{"compound": "Y6Zr3N8F2", "space_group": "R-3m", "method": "LDA", "calculated density [g cm⁻³]": 6.46, "formation energy ΔEcp relative to the most competing phases [meV/atom]": 18, "DOS at EF [per eV per atom]": 0.21}
{"compound": "TiTa3Si2", "space_group": "Cmmm", "system": "(1 1 1) slab", "method": "GGA-PBEsol", "WF [eV]": 3.93}
{"compound": "Sc3TaC4", "space_group": "Pm-3m", "method": "r²SCAN", "bulk elastic modulus [GPa]": 207}
{"compound": "EuBi11O11(SO3)6F", "space_group": "P1", "method": "HSEsol", "cell volume per atom [Å³ per atom]": 14.0}
{"compound": "FeGa", "space_group": "P4/mmm", "system": "(1 0 1) slab", "method": "r²SCAN", "surface formation energy [J/m²]": 1.16}
{"compound": "Lu16Ti15TeO56", "space_group": "R-3m", "method": "HSE06", "calculated band gap including spin-orbit coupling [eV]": 2.17}
{"compound": "Sb2TeSe2", "space_group": "Pnma", "method": "r²SCAN+D4", "calculated Eg (direct) [eV]": 0.74}
{"compound": "SnWO4", "space_group": "Pnna", "method": "derived from HSE06, and from the study of self-trapping (r²SCAN, with the carrier's self-interaction removed), with any spin-orbit correction", "calculated bandgap with any SOC correction, minus the depth of the electron polaron level [eV]": 0.94}
{"compound": "La2NiSi", "space_group": "Pmc2_1", "method": "r²SCAN", "modulus of rigidity [GPa]": 18, "Young's modulus of elasticity [GPa]": 49}
{"compound": "BiVMoO7", "space_group": "P2_1", "method": "HSE06", "calculated Eg (direct) [eV]": 2.84, "calculated band gap including spin-orbit coupling [eV]": 2.37}
{"compound": "CsLa27As26", "space_group": "Pm-3m", "system": "(100) surface", "method": "r²SCAN+rVV10", "surface formation energy [J/m²]": 1.01}
{"compound": "ordered Ta0.6Nb0.4C", "space_group": "I4/mmm", "method": "r²SCAN", "modulus of rigidity [GPa]": 225, "Young's modulus of elasticity [GPa]": 551}